Computed values

Formula & System & Functional & Remark & C 1s XPS peak position on a binding-energy scale zeroed at the adsorbate-free surface's vacuum level and calibrated with one measured line [eV] \\
\hline
hydroxylated α-cristobalite SiO$_2$(101) (single silanols, 4.9 OH/nm²) & C atom (in a molecule with no bond to the surface; bonded to 3 H and O) of intact adsorbed SiMe3(OMe), surface coverage 0.61 nm⁻² & HSE06 ΔSCF on r²SCAN+rVV10 geometries & its lab check passed, but had no case like this & 292.09 \\